At the GGA-PBEsol level, Mg_Sc at the Σ11 (113)[1-10] STGB in L1₂ Al3Sc (solute concentration per unit boundary area: 0.9 nm⁻²) (remark: not checked against measurements) shows a segregation energy from the same sort of site in bulk Al3Sc (negative if bound) (most stable site) of -0.66 eV.